DFT results

Li₃TaO₄(001) [C2/c] on top of SrGa₄O₇(100) [C2/c] | r²SCAN+rVV10 with HSE06 band edges | valence offset (film less substrate): -0.54 eV | conduction offset (film less substrate): 1.24 eV